Calculated properties

compound	space group	system	functional	remark	result
PbSn3Cu2	Pn-3m	-	PBEsol+D3	doubtful: it includes the strain energy of another functional's geometry	mixing energy relative to CuSn2 and CuPb2 in the Fm-3m structure 12.44 meV/atom
cesium hexafluoroaurate(V)	R-3m	(11-20) surface, 4.0-Å-thick slab	r²SCAN	-	ionization potential (IP) 9.01 eV